First-principles data

* orthorhombic In3P2As (C2221, #20): GFN1-xTB (tight binding) shear modulus (Hill average) 21.19 GPa, Young's modulus (Hill average) 57.11 GPa, highest zone-centre vibration of the computed cell 339.7 cm⁻¹, energy relative to the C222 order -0.514 meV/atom, Poisson's ratio (Hill average) 0.347, Vickers hardness (empirical estimate) 3.200 GPa